formula, symmetry, case, theory, remark, result
(2×1) phase of Br-covered Si(001), -, "neutral S atom on Si's site, 2.36 nm² supercell", r²SCAN+rVV10, this method missed its lab check; the dopant has lost some of that site's bonds, segregation energy to the 2nd atomic layer from the 9th (negative = energetically favored) -0.26 eV
gallium(III) nitride, -, "N_{Ga} center, charge -2, spin 1, about C1 symmetry, nucleus: Ga with 4 N at 1.84 to 2.01 Å, 2.79 Å from the atom with the most spin", DD-PBE0 on HSE06 geometries, the state is in doubt; the ground state is unsure; the isotropic part lacks core polarization, ⁶⁹Ga isotropic hyperfine coupling -10.7 MHz; dipolar hyperfine coupling T(⁶⁹Ga) (A∥ = A_iso + 2T) 0.69 MHz
polar orthorhombic (Pca21) HfO2 with Ho on 6.25% of the cation sites and compensating vacancies on 1.56% of the O sites, -, "stress-free, single Hf30Ho2O63 special quasirandom structure, collective polarization reversal through the Pbcm intermediate with oxygen crossing the cation planes", HSE06 on r²SCAN+rVV10 geometries, 4f levels left out, calculated band gap Eg (at the transition state) 4.8 eV
nonpolar orthorhombic Pbcn polymorph of HfO2 at cation fractions of 6.25% Y and 6.25% V, -, "0 GPa, Hf28Y2V2O64 quasirandom supercell, single configuration", r²SCAN, not checked against measurements, shortest lattice parameter of the pseudocubic cell 4.910 Å; intermediate-length cell edge in the pseudocubic setting 5.204 Å; long-axis lattice parameter of the pseudocubic cell 5.738 Å
bulk solid Al2O3, R-3c, etch reaction 1/2 Al2O3(s) + 3 HCl(g) + 2 PEt3(g) → AlCl3(PEt3)2(g) + 1.5 H2O(g), ωB97M-V//r²SCAN+rVV10, only r2SCAN+rVV10 has a lab check's verdict, total reaction energy per atom removed -0.80 eV
TiAlN2, I41/amd, "interstitial V, an ordered alloy", PBEsol on r²SCAN geometries, "not checked against measurements; a lower, disordered structure isn't counted; it pushes an atom of Al off its site", heat of solution of V from bulk vanadium 8.07 eV
Si(100)-(2×1) with the dangling bond of every dimer atom saturated by one Cl, -, "C atom (in C7H6O; bonded to H and 2 C; one of 5 alike) of reacted benzaldehyde (inserted into a surface Si-Si bond), coverage 0.85 × 10¹⁴ cm⁻²", PBEsol ΔSCF on r²SCAN+rVV10 geometries, not checked against measurements; other products may be lower, "core-level C 1s binding-energy shift (relative to C bonded to H and 2 C in gaseous benzaldehyde, a mean over 5 such atoms) -1.37 eV"
aqueous-phase Ge–Ge cleavage reaction of Ge(OH)2F-GeH3 (a cluster model for Ge) with HF, -, "3 additional explicit water molecules, 1 M etchant, associative mechanism", r²SCAN-D4/SMD//B3LYP-D4, this method missed its lab check; the change with temperature is unreliable; ωB97M-V's barriers for Ge and SiGe are far above those from measured etch rates, base-10 logarithm of the per-bond Eyring rate in s⁻¹ at 80 °C and an etchant concentration of 1 mol L⁻¹ -12.7